Computed values

Task: estimate the PBE result for Ta3NbC4 (Pmm2) (+1.5% uniaxial strain along [001], other dimensions held).
Answer: mean distance to the nearest neighbour 2.283 Å, shortest distance from Nb to its first shell of neighbours 2.288 Å and longest distance from Nb to its first shell of neighbours 2.302 Å

Q: What does optB88-vdW give for Al₄AsN₃ (Cm)?
A: The density of states within about 0.2 eV of the Fermi level is 0.054 states/eV per atom.

Task: estimate the PBE+U result for BaCoMn2O6 (C2/m).
Answer: volume 11.8 Å³ per atom

Task: estimate the PBEsol result for scandium indium aluminum nitride (ScInAlN₃) (P3m1).
Answer: lowest optical phonon at the zone centre (negative if imaginary) 131.9 cm⁻¹, mean electronic relative permittivity 8.224, long-wavelength refractive index (mean over directions) 2.868 and birefringence (extraordinary less ordinary index) -0.004

Task: estimate the PBEsol result for LiIr (P-6m2) (+6.75% shear strain between [0001] and [11-20]).
Answer: calculated band gap 0.00 eV

Q: What does PBE0@PBE give for magnesium tin sulfide (MgSnS₂) (P4/nmm)?
A: The calculated smallest direct gap is 2.312 eV.

Q: What does rev-vdW-DF2 give for InScPI (P4mm)?
A: The lattice constant a is 3.688 Å, the lattice constant c is 8.815 Å, the density is 4.400 g/cm³ and the mean distance to the nearest neighbour is 2.854 Å.

Q: What does PBEsol0 give for potassium rubidium bismuth bromide (K₂RbBiBr₆) (Fm3̄m)?
A: The calculated band gap is 4.89 eV.

Q: What does HSEsol give for a nanosheet of manganese bismuth sulfide (MnBi₂S₄)?
A: The magnetic moment is 0.71 μB per atom.

Q: What does r2SCAN give for LaCd₃ intermetallic (Fm3̄m) (under 3 GPa)?
A: The lattice constant a is 7.262 Å, the density is 8.258 g/cm³, the mean distance to the nearest neighbour is 3.145 Å and the mean distance from the La site to its 8 nearest neighbours is 3.145 Å.

Task: estimate the PBE+U result for gadolinium iron boride (Gd₂Fe₂₁B₆) (Fm3̄m).
Answer: largest spin moment on one atom 7.070 μB

Task: estimate the PBE result for SrCuOF (P4/nmm).
Answer: density 5.521 g/cm³, mean distance to the nearest neighbour 2.342 Å, lattice constant a 3.665 Å, lattice constant c 8.335 Å and mean distance from the Sr site to its 4 nearest neighbours 2.420 Å

Q: What does r2SCAN give for CdSiAs2 (P3m1) (at 1 GPa)?
A: The density of states within about 0.2 eV of the Fermi level is 0.330 states/eV per atom and the mean Fermi velocity is 3.977 10⁵ m/s.

Task: estimate the r2SCAN result for L21 MnCo₂Ge.
Answer: lowest optical phonon at the zone centre (negative if imaginary) 222.1 cm⁻¹

Q: What does rSCAN give for TaW intermetallic (Cmmm) (-1.5% uniaxial strain parallel to [010])?
A: The calculated band gap is 0.00 eV.

Task: estimate the PBEsol result for ordered Mg₀.₅Zn₀.₅O (P3m1) (under 2.5 GPa).
Answer: lattice constant a 3.251 Å, lattice constant c 5.089 Å, density 4.339 g/cm³, mean distance to the nearest neighbour 1.962 Å, shortest distance from Zn to its first shell of neighbours 1.971 Å and longest distance from Zn to its first shell of neighbours 1.971 Å